Li₂₅PdTe₁₃ (Pmmm) | DFT-r2SCAN | theoretical density 3.61 g/cm^3 | E_hull (compound itself excluded from the hull) 35 meV per atom | E_coh 3.00 eV atom⁻¹
Be₂AlPN₄ (Pnma) | DFT-r2SCAN | G 151 GPa | Young's modulus (Y) 365 GPa
WReFeB₆ (Pnma) | DFT-r2SCAN (remark: the magnetic order is undecided) | net magnetization 0.00 μ_B/atom
NdTh2Sb3Te (Cc), (20-1) surface | r2SCAN+rVV10 (remark: may be polar) | specific surface energy 1.05 J/m^2
Mn₂SnGe (Cmcm) | DFT-r2SCAN | theoretical density 6.57 g/cm^3 | E_hull (compound itself excluded from the hull) 221 meV per atom | E_coh 3.32 eV atom⁻¹ | D(EF) 0.45 per eV per atom
Cd₂AsSe₄F (P2₁/m) | r2SCAN+rVV10 | atomic volume 26.4 Å3/atom
Mn₅Co₂Al (P4/nmm) | DFT-r2SCAN | maximum local magnetic moment 3.48 Bohr magnetons | net magnetization 0.41 T | unsigned degree of spin polarisation at EF 28 % | energy gain of the FM state over the most stable alternative spin configuration -149 meV per magnetic atom
Mn3Be3C (Fd-3m) | DFT-r2SCAN | formation energy from the elements -0.16 eV atom⁻¹
RbRaAs (P63/mmc) | DFT-r2SCAN | formation energy from the elements -0.86 eV atom⁻¹
BaB₆O (P4/mmm), (112) surface plane | DFT-r2SCAN | specific surface energy 1.75 J/m^2
CoSnSi₂ (P2₁/m) | DFT-r2SCAN | theoretical density 5.81 g/cm^3 | E_hull (compound itself excluded from the hull) 71 meV per atom | E_coh 4.56 eV atom⁻¹ | D(EF) 0.36 per eV per atom
MnB₂ (P6/mmm) | revTPSS | net magnetization 0.00 μ_B/atom; vs measured: saturation moment per atom 0.0633 μB (AlB2 type)
La₂Mo₂Te₅ (P2₁/m) | r2SCAN+rVV10 (remark: the magnetic order is undecided) | net magnetization 0.00 μ_B/atom
Cu₃InO₆ (Cmmm) | r2SCAN+U (remark: not an altermagnet, but too close in energy to one to be ranked) | degree of spin polarisation of a current flowing in the best direction 0.00 % | max. AM spin splitting 0.00 eV | average altermagnetic (AM) splitting of opposite-spin bands 0.000 eV
LaAu₃Zn₅ (P4/nmm), spin polarisation off | DFT-r2SCAN | atomic volume 18.2 Å3/atom
ErH₂(BH₄) (P2₁/c), spin polarisation off | r2SCAN+rVV10 | atomic volume 8.3 Å3/atom
PmScSiO₅ (P1̄) | r2SCAN+rVV10 | atomic volume 12.2 Å3/atom
MnFeO₃ (Cc) | r2SCAN+U | calculated smallest direct band-gap energy Eg,dir 1.55 eV
Sc₂Fe₃Ge₂Si₃ (P4/mnc) | DFT-r2SCAN (remark: the magnetic order is undecided) | net magnetization 0.00 μ_B/atom
Mg₆Mo₂O₉ (C2/m) | r2SCAN+U | G 112 GPa | Young's modulus (Y) 272 GPa
La₂FeVO₆ (P2₁/c) | r2SCAN+U (remark: the magnetic order is undecided) | net magnetization 0.30 μ_B/atom
CaNbO₃ (Pnma), (100) surface plane | DFT-r2SCAN | E_vac − EF 2.82 eV
Ba₃Cu₂Ga (Cmcm) | DFT-r2SCAN | formation energy from the elements -0.17 eV atom⁻¹
ScSi₃ (Pmma) | DFT-r2SCAN | formation energy from the elements -0.39 eV atom⁻¹